Calculated properties

## NaAlSeS (space group I2$_1$2$_1$2$_1$, #24)
r2SCAN meta-GGA results
principal EFG component V$_{zz}$ at the Na site: 1.00 ×10²¹ V/m²
quadrupole asymmetry parameter for sodium: 0.42
magnitude of the Na quadrupole coupling constant: 2.50 MHz
highest nuclear quadrupole resonance frequency of sodium: 1.29 MHz
principal EFG component V$_{zz}$ at the Al site: 1.06 ×10²¹ V/m²
quadrupole asymmetry parameter for aluminum: 0.88

## La$_2$RhIr$_3$P$_4$ (space group P$\bar{4}$m2, #115)
r2SCAN meta-GGA results
principal EFG component V$_{zz}$ at the La site: 1.28 ×10²¹ V/m²
quadrupole asymmetry parameter for lanthanum: 0.48
magnitude of the La quadrupole coupling constant: 6.38 MHz
highest nuclear quadrupole resonance frequency of lanthanum: 1.34 MHz
principal EFG component V$_{zz}$ at the Rh site: -5.38 ×10²¹ V/m²
quadrupole asymmetry parameter for rhodium: 0.00

## Ni$_3$PtO$_6$ (space group R3, #146)
r2SCAN+U results
atomic volume: 9.9 Å³ per atom

## matlockite-type BaBrF (space group P4/nmm)
r2SCAN+rVV10 results
density of states effective mass for electrons: 0.54 m0
CB effective density of states at room temperature: 1e+19 cm⁻³
gap to the next-higher conduction band: 0.89 eV
hole effective mass m$_p$*: 2.9 m0
density-of-states mass m$_d$* for holes: 5.4 m0
valence-band effective DOS at room temperature: 3.1e+20 cm⁻³

## LaTaN$_3$ (space group Cm, #8)
r2SCAN meta-GGA results
calculated spin-orbit-corrected direct band-gap energy: 1.82 eV

## C$_{18}$H$_{13}$Br (space group P$\bar{1}$, #2)
r2SCAN+rVV10 results
energy above hull (E$_{hull}$): 161 meV/atom
E$_{coh}$ per atom: 5.31 eV per atom
density: 1.57 g/cm3

## ErCu(TeO3)2Cl (space group #14)
r2SCAN meta-GGA results
remark: 4f levels left out
calculated E$_g$ (direct): 1.94 eV

## LiTiNiAl (space group F$\bar{4}$3m, #216)
r2SCAN shifted to the HSE06 gap results
direct optical absorption coefficient α at λ = 589 nm: 62 per μm
ideal solar cell efficiency for a 0.5 μm thick absorber with direct absorption only: 20.6 %

## Cs$_3$Rb$_2$ReO$_6$ (space group C2/m, #12)
r2SCAN meta-GGA results
energy above hull (E$_{hull}$): 0.0 meV/atom
E$_{coh}$ per atom: 4.12 eV per atom
density: 5.75 g/cm3
ΔE$_f$ with SOC: -1.766 eV per atom

## Mg$_4$AuBi (space group Pmc2$_1$, #26)
r2SCAN meta-GGA results
atomic volume: 22.5 Å³ per atom

## MnTi4Se8 (space group C2/m)
HSE06 hybrid DFT results
calculated energy band gap: 0.00 eV

## Tb$_3$CrSe$_6$ (space group Pnnm, #58)
r2SCAN meta-GGA results
average Bader volume per Tb atom: 16.6 Å3
average Bader volume per Cr atom: 11.0 Å3
average Bader volume per Se atom: 28.3 Å3

## La$_2$Cu$_4$InSn$_3$ (space group P$\bar{4}$m2, #115)
r2SCAN meta-GGA results
shortest Cu–Sn bond length: 2.55 Å
shortest Cu–In bond length: 2.67 Å
shortest La–Sn bond length: 3.38 Å

## CdNiF$_6$ (space group R$\bar{3}$, #148)
HSE06 hybrid DFT results
calculated energy band gap: 3.97 eV

## YSc$_2$ZrSb$_2$ (space group I4mm, #107)
r2SCAN meta-GGA results
reflectance dip wavelength: 510 nm
reflectance at the dip minimum: 38 %

## RuOsP$_4$ (space group P2/m, #10)
r2SCAN meta-GGA results
occupation n_4d per Ru atom: 7.3
occupied Ru 4d band center relative to the valence band maximum: -2.65 eV
occupation n_5d per Os atom: 7.1
occupied Os 5d band center relative to the valence band maximum: -2.89 eV
occupation n_3p per P atom: 3.3
occupied P 3p band center relative to the valence band maximum: -3.88 eV